First-principles data

At the r2SCAN meta-GGA level, cubic Co10GaB3(100) (Fm-3m, #225) shows a work function of 4.7 eV.